Computed values

Q: What does r2SCAN meta-GGA give for an O atom (bonded to 2 Ga and 1 Zn; 3.75 Å from the defect) at interstitial H (charge -1; as a hydroxyl; nearest metals Ga at 2.3 Å, Ga at 2.5 Å, In at 2.7 Å, In at 2.9 Å and Ga at 2.9 Å) in amorphous InGaZnO4 (cooled at 3 K/ps) (remark: such values missed their lab check; a learned potential made the glass; it may ionize in a larger cell; metals trap two of the electrons, and in HSE06 such forms are almost never as stable as charge +1; includes a lasting rearrangement of the glass)?
A: The quadrupole coupling C_Q of ¹⁷O is 4.75 MHz and the field-gradient asymmetry η is 0.47.